Calculated properties

| crystal | system | theory | remark | initial-state component of the P 2p XPS chemical shift, referenced to phosphorus substituting for gallium in the 0 charge state [eV] |
|---|---|---|---|---|
| zinc-blende GaAs | P(Ga), charge +2, atom: P with 4 As at 2.38 Å, part of the defect | r²SCAN ΔSCF | such values missed their lab check, which had only other elements; the reference defect: metastable, as the same atoms form a lower defect; one k-point can split like atoms by about 0.3 eV | 1.90 |